Simulation summary

Compound	Symmetry	System	Method	Remark	Result
methylated amorphous SiO2 with 2.8 Si-CH3/nm² and 1.4 OH/nm² (model of SiOCH)	-	reaction BuNH2 → C4H10N* + H* (by N-H scission, opening one of the surface's Si-O bonds; BuNH2 = butylamine), surface cell area 1.45 nm²	ωB97M-V//r2SCAN+rVV10	r2SCAN+rVV10 missed its lab check on barriers; a lower path may exist; one patch of a glass that a learned potential made; the slab may have a lower form	activation barrier (from the adsorbed state) 1.60 eV; transition-state energy (relative to the separated reactants) 0.56 eV
amorphous phase of In-Ga-Zn-O with 1:4:1 cation stoichiometry	-	O atom (bonded to 2 Ga and 1 Zn; 2.77 Å from the defect) at an O vacancy holding two H (charge 0; as two H on metals; the missing O was bonded to 1 In and 2 Ga; nearest metals Ga at 2.1 Å, Ga at 2.4 Å, In at 2.5 Å, Ga at 2.9 Å and Ga at 3.3 Å)	r2SCAN	not checked against measurements; a learned potential made the glass; with the core hole its sign may differ	initial-state O 1s binding-energy shift (relative to its element's mean in the defect-free film) 0.20 eV; initial-state O 1s binding-energy shift (relative to the same atom without the defect) -0.03 eV
iPr-amd adsorbed on Co/Si-terminated CoSi(100)	-	iPr-amd: N,N'-diisopropylacetamidinate	rev-vdW-DF2	-	net Bader charge on the adsorbate -0.67 e; work function change on adsorption (one adsorbate per 1.56 nm²) -0.84 eV; highest harmonic wavenumber of the adsorbate 3117 cm-1
the reaction TiI4* + AlI2* → AlI3* + TiI3* on Al-terminated Al3Ti(110)	-	-	harmonic transition-state theory on RPBE//rev-vdW-DF2	close to its periodic image, so may depend on the cell's size; further bonds break past the saddle	log10 of the forward rate constant in s⁻¹ (200 °C, per site at unit coverages) 6.8; log10 of the forward rate constant in s⁻¹ (300 °C, per site at unit coverages) 7.8; log10 of the forward rate constant in s⁻¹ (400 °C, per site at unit coverages) 8.5; log10 of the backward rate constant in s⁻¹ (300 °C, per site at unit coverages) 6.5
jacutingaite (HgPt2Se3)	-	geometry optimized at the r²SCAN level	HSE06	this method found a gap on its coarse mesh, which may be false	product ρλ of resistivity and mean free path (constant mean free path, along a) 73.3 ×10⁻¹⁶ Ω m²; product ρλ of resistivity and mean free path (constant mean free path, along c) 106 ×10⁻¹⁶ Ω m²; product ρλ of resistivity and mean free path (constant mean free path, from the conductivity's mean over directions) 81.7 ×10⁻¹⁶ Ω m²
Si(001)-2×1 surface without adsorbates	-	band of the bend of SiH bonded to Ge and two Si (2 modes per cell) at the reacting site after the step Si2H6(g) → Si2H5* + H* (at the two atoms of one dimer (bare Si and bare Ge)), 2.4 nm² surface cell	rev-vdW-DF2	the product may have lower forms	harmonic wavenumber (intensity-weighted mean) 591 cm-1
amorphous oxide of In and Ga in the atomic ratio 1:5	-	O atom (bonded to 3 Ga; 2.90 Å from the defect) at an O vacancy (charge +2; the missing O was bonded to 1 In and 2 Ga; nearest metals Ga at 2.0 Å, In at 2.4 Å, Ga at 2.5 Å, Ga at 3.4 Å and Ga at 3.7 Å)	LAK on r2SCAN geometries	such values missed their lab check; a learned potential made the glass; the structure isn't a minimum in HSE06; includes a lasting rearrangement of the glass	quadrupole coupling C_Q of ¹⁷O 5.12 MHz
HfGa2	I41/amd	r2SCAN structure	LAK + Boltzmann transport with a constant mean free path	the same calculation in r2SCAN missed its lab check	apparent carrier density from the size of the mean Hall coefficient at 295 K 20.3 ×10²² cm⁻³; Hall mobility at 295 K per nm of mean free path 0.164 cm²/(V s)